Compound & Space group & System & expt. & Theory & Remark & Result \\
\hline
Y2Te2Se & - & sheet, two layers, turned 180°, Te over Y & - & PBE+D3(BJ) & - & length of lattice vector a 4.195 Å; average nearest-neighbor distance 2.959 Å; vertical height h between the lowest and highest atoms 17.04 Å; centre-to-centre interlayer spacing 10.10 Å \\
CdF2 & - & two-dimensional structure, two monolayers stacked with a 180° twist, fluorine above cadmium & - & PBE+D3(BJ) & doubtful & length of lattice vector a 3.556 Å; vertical height h between the lowest and highest atoms 5.882 Å; centre-to-centre interlayer spacing 3.917 Å \\
rhombohedral BiFeO3 & R3c & - & a = 5.588, c = 13.867 Å (trigonal), density = 8.37 g/cm³ & DFT-PBE & not the ground state & length of lattice vector a 5.583 Å; unit-cell edge length c 13.93 Å; volumetric mass density 8.287 g/cm^3; average nearest-neighbor distance 2.064 Å; mean Fe–neighbor distance (6 nearest neighbors) 2.031 Å \\
SnTe2 & - & two-dimensional structure, 180°-twisted bilayer, Te-on-Te stacking & - & PBE+D3(BJ) & - & length of lattice vector a 4.049 Å; average nearest-neighbor distance 2.955 Å; vertical height h between the lowest and highest atoms 11.03 Å; centre-to-centre interlayer spacing 7.412 Å \\